Computed values

rearranged form of amorphous Si3N4 with NH2 and NH, recoil ejection of Si from the surface, kick along the outward normal to the Si atom, which has 4 Si-N bonds to the surface and lies 3.29 Å below the highest atom, 1.16 nm² cell at 0 K, one trajectory after a recoil of 19.35 eV
functional: r2SCAN molecular dynamics
remark: a learned potential made the glass
maximum force opposing ejection of the Si atom: 11.43 eV/Å
outward normal displacement of Si at peak force: 0.62 Å
ejection angle from the surface normal as the Si clears the surface: 26 degrees
lateral kinetic energy of the Si atom as it clears the surface: 0.30 eV
lattice kinetic energy as the departing Si atom clears the slab: 2.56 eV
displacement of the most displaced slab atom as the silicon atom clears the surface: 1.04 Å

Si(111), with one H on each top Si atom, recoil ejection of Si from the surface, kick along the outward normal to the Si atom, which has 4 Si-Si bonds to the surface and lies 2.26 Å below the highest atom, 1.15 nm² cell at 0 K, one trajectory after a recoil of 13.28 eV
functional: r2SCAN molecular dynamics
maximum force opposing ejection of the Si atom: 3.49 eV/Å
outward normal displacement of Si at peak force: 0.63 Å
ejection angle from the surface normal as the Si clears the surface: 8 degrees
lateral kinetic energy of the Si atom as it clears the surface: 0.01 eV
lattice kinetic energy as the departing Si atom clears the slab: 1.15 eV
displacement of the most displaced slab atom as the silicon atom clears the surface: 1.48 Å